* Mg₃SeS₂ (#164): r2SCAN meta-GGA net moment 0.0 μB/atom